orthorhombic B₅N₃PAs (Imm2, orthorhombic); r2SCAN meta-GGA; d_max from As to its first coordination shell 1.957 Å
monoclinic silicon monoarsenide, at 3 GPa; r2SCAN+D3(BJ); d_max from As to its first coordination shell 2.385 Å; volume strain ε_V -8.235 %
orthorhombic AlInAsSb (Pmm2, orthorhombic), under biaxial strain of -2.4% in the (100) plane; r2SCAN meta-GGA; d_max from As to its first coordination shell 2.626 Å; perpendicular strain ε_⊥ along the (100) normal 1.677 %
orthorhombic B₂PAs (Pmc2₁, orthorhombic); HSE06 hybrid DFT; d_max from As to its first coordination shell 2.074 Å
orthorhombic Al₄PAs₃ (Amm2, orthorhombic), at 2 GPa; r2SCAN meta-GGA; d_max from As to its first coordination shell 2.441 Å; volume strain ε_V -2.352 %
BiAsSe (C2/m), at 0.5 GPa; r2SCAN+D3(BJ); d_max from As to its first coordination shell 2.452 Å; volume strain ε_V -1.255 %
In4AlGaP2As4 (Cm), -1.5% biaxial strain in the (001) plane; HSE06 hybrid DFT; d_max from As to its first coordination shell 2.626 Å; perpendicular strain ε_⊥ along the (001) normal 0.838 %
Ga3AlPAs3 (Pmm2), +1.5% uniaxial strain along [010]; r2SCAN meta-GGA; d_max from As to its first coordination shell 2.459 Å; mean lateral strain ε_lat -0.340 %
orthorhombic zinc monoarsenide (Pbca, orthorhombic); r2SCAN meta-GGA; d_max from As to its first coordination shell 2.658 Å
Al4P2AsSb (Pmm2); r2SCAN meta-GGA; d_max from As to its first coordination shell 2.462 Å
monoclinic GaIn₃P₃As (Pm, monoclinic), at 6 GPa; HSE06 hybrid DFT; d_max from As to its first coordination shell 2.571 Å; volume strain ε_V -7.063 %
monoclinic molybdenum diarsenide (C2/m, monoclinic), under biaxial strain of -1.6% in the (001) plane; r2SCAN meta-GGA; d_max from As to its first coordination shell 2.910 Å; perpendicular strain ε_⊥ along the (001) normal 1.007 %
BaWAs3 (C2/m), at 4.5 GPa; r2SCAN meta-GGA (remark: doubtful: two programs disagree under PBEsol); d_max from As to its first coordination shell 2.544 Å
monoclinic Al₃GaAs₂PSb (Pm, monoclinic), under biaxial strain of +1% in the (001) plane; HSE06 hybrid DFT; d_max from As to its first coordination shell 2.520 Å; perpendicular strain ε_⊥ along the (001) normal -0.480 %
In5As3SO2 (Pmm2), +0.8% uniaxial strain along [100]; r2SCAN meta-GGA; d_max from As to its first coordination shell 2.660 Å; mean lateral strain ε_lat -0.258 %
orthorhombic Al₅PAsSb₃ (Imm2, orthorhombic), at 1 GPa; r2SCAN meta-GGA; d_max from As to its first coordination shell 2.490 Å; volume strain ε_V -1.487 %
orthorhombic B₄P₂AsSb (Amm2, orthorhombic), at 2.5 GPa; r2SCAN meta-GGA; d_max from As to its first coordination shell 2.097 Å; volume strain ε_V -1.692 %
monoclinic Al₂Sr₃As₄ (C2/c, monoclinic), under biaxial strain of +0.75% in the (100) plane; r2SCAN meta-GGA; d_max from As to its first coordination shell 2.538 Å; perpendicular strain ε_⊥ along the (100) normal -0.484 %
InGa3As4 (Pmm2), +1% biaxial strain in the (010) plane; HSE06 hybrid DFT; d_max from As to its first coordination shell 2.629 Å; perpendicular strain ε_⊥ along the (010) normal -0.528 %
monoclinic CoAsO₄ (C2/m, monoclinic), under biaxial strain of +1.2% in the (100) plane; r2SCAN+D3(BJ); d_max from As to its first coordination shell 1.902 Å; perpendicular strain ε_⊥ along the (100) normal -0.751 %
As2OSeS (P1), -0.8% biaxial strain in the (010) plane; r2SCAN+D3(BJ); d_max from As to its first coordination shell 2.503 Å; perpendicular strain ε_⊥ along the (010) normal 0.287 %
orthorhombic Sc₃La₂P₄As (Imm2, orthorhombic), under biaxial strain of +0.8% in the (010) plane; r2SCAN meta-GGA; d_max from As to its first coordination shell 3.004 Å; perpendicular strain ε_⊥ along the (010) normal -0.331 %
orthorhombic Al₃InPAs₃ (Pmm2, orthorhombic), at 4 GPa; r2SCAN meta-GGA; d_max from As to its first coordination shell 2.565 Å; volume strain ε_V -4.729 %
monoclinic niobium diarsenide (C2/m, monoclinic), under biaxial strain of +0.5% in the (001) plane; r2SCAN meta-GGA; d_max from As to its first coordination shell 3.078 Å; perpendicular strain ε_⊥ along the (001) normal -0.277 %
monoclinic AlGa₃NAs₃ (Pm, monoclinic), under biaxial strain of +0.5% in the (001) plane; r2SCAN meta-GGA; d_max from As to its first coordination shell 2.559 Å; perpendicular strain ε_⊥ along the (001) normal -0.280 %
monoclinic Cu₃AsTe₂Se₂ (C2, monoclinic), +2% uniaxial deformation along [001]; r2SCAN meta-GGA; d_max from As to its first coordination shell 2.672 Å; mean lateral strain ε_lat -0.759 %
orthorhombic CuNa₂As (Cmcm, orthorhombic), +2% uniaxial deformation along [001]; HSE06 hybrid DFT; d_max from As to its first coordination shell 2.338 Å; mean lateral strain ε_lat -0.508 %
orthorhombic ZnCaSrAs₂ (Cmc2₁, orthorhombic); HSE06 hybrid DFT; d_max from As to its first coordination shell 3.202 Å
orthorhombic trifluoroarsine (Pna2₁, orthorhombic), at 1.5 GPa; r2SCAN+D3(BJ); d_max from As to its first coordination shell 1.756 Å; volume strain ε_V -8.122 %
orthorhombic Al₂InAs₃ (Imm2, orthorhombic), under biaxial strain of -3.6% in the (001) plane; r2SCAN meta-GGA; d_max from As to its first coordination shell 2.614 Å; perpendicular strain ε_⊥ along the (001) normal 3.481 %
orthorhombic Ga₃InSb₃As (Pmm2, orthorhombic); r2SCAN meta-GGA; d_max from As to its first coordination shell 2.550 Å
MgCdGe2P3As (P1); r2SCAN meta-GGA; d_max from As to its first coordination shell 2.646 Å